According to DFT-LDA, BaMg2O3 (100) (Immm) (t_film = 5.3 Å) (remark: doubtful: it includes the strain energy of another functional's geometry) has a specific surface energy of 1.6 J/m2.